Simulation summary

LiAgCu (space group Imma) by DFT (LDA) → N(E) within ~0.2 eV of E_F 0.313 states/eV per atom
SnPtCo2O4 (space group C2/m), under biaxial strain of -0.8% in the (001) plane by DFT (PBE) → N(E) within ~0.2 eV of E_F 0.254 states/eV per atom
ZrW2MoN4 (space group P2/m), under biaxial strain of -3% in the (001) plane by DFT (PBE) → N(E) within ~0.2 eV of E_F 0.402 states/eV per atom
Co3Cu3Ni2 (space group Pmm2) by DFT (PBEsol) → N(E) within ~0.2 eV of E_F 1.177 states/eV per atom, spin polarization P close to the Fermi level -69.66 %, largest on-site spin moment 1.597 Bohr magnetons
LaPd2Sb2 (space group P4/nmm), [110]–[001] shear strain: +2.25% by DFT (PBE) (remark: doubtful: the cells may differ in a second way, such as a distortion that only some of them made, so their differences needn't come from the stated change) → N(E) within ~0.2 eV of E_F 0.409 states/eV per atom, elastic strain energy 0.285 meV/atom, shear stress component 0.461 GPa
B2NAs (space group R3m), lattice parameters set to B2NP values by DFT (PBE) → N(E) within ~0.2 eV of E_F 0.077 states/eV per atom
Ti3FeSi4 (space group R3), lattice parameters set to Mn3FeSi4 values by optB88-vdW → N(E) within ~0.2 eV of E_F 0.613 states/eV per atom
Ni3Ag2CuSn2 (space group Pm), under biaxial strain of +1% in the (010) plane by DFT (PBEsol) → N(E) within ~0.2 eV of E_F 0.484 states/eV per atom, elastic strain energy 1.588 meV/atom, average in-plane stress (tensile positive) 1.846 GPa
TiCoSi (space group P-62m) by RPBE → N(E) within ~0.2 eV of E_F 0.794 states/eV per atom
KTiS2 (space group R-3m), under biaxial strain of +1.5% in the (11-20) plane by DFT (PBE) → N(E) within ~0.2 eV of E_F 0.442 states/eV per atom, average band velocity magnitude at E_F 1.865 10⁵ m/s, spin polarization P close to the Fermi level 65.92 %, largest on-site spin moment 0.784 Bohr magnetons, elastic strain energy 3.135 meV/atom, average in-plane stress (tensile positive) 1.698 GPa
V2SnSiH2 (space group Pmm2) by DFT (r2SCAN) → N(E) within ~0.2 eV of E_F 0.428 states/eV per atom
RhNiCu (space group I4mm), under biaxial strain of +2% in the (001) plane by DFT (LDA) → N(E) within ~0.2 eV of E_F 1.630 states/eV per atom, average band velocity magnitude at E_F 2.279 10⁵ m/s, spin polarization P close to the Fermi level -20.48 %, largest on-site spin moment 0.467 Bohr magnetons